Calculated properties

Q: What does RPBE give for Si at the Σ9 symmetric tilt GB in fcc Cu with boundary plane (114) and tilt axis [1-10] (solute coverage 0.92 atoms/nm²) (remark: the same calculation in r2SCAN missed its lab check; a lower structure may exist)?
A: The segregation energy from its most stable site in bulk Cu (negative if bound) (most stable site) is -0.09 eV.